Within r²SCAN+U, WCoCa$_{2}$O$_{6}$ (R3) is found to have an avg. Bader vol. (Ca) of 11.8 Å^3, an avg. Bader vol. (Co) of 8.9 Å^3, an avg. Bader vol. (W) of 8.4 Å^3 and an avg. Bader vol. (O) of 12.9 Å^3.

Within DFT-r2SCAN, BaSnF6 (R-3) is found to have a bulk modulus K of 43 GPa.